| compound | space group | functional | density of states within about 0.4 eV of the Fermi level [states/eV per atom] |
|---|---|---|---|
| TiSe3 | P21/m | rVV10 | 0.227 |
| TaSn2 | I4/mcm | r²SCAN+SOC | 0.525 |